the (10-13)[1-210] symmetric tilt grain boundary in AlB2-type TiB2 by r2SCAN -> shortest B-B distance 1.73 Å, shortest B-Ti distance 2.25 Å, shortest Ti-Ti distance 2.56 Å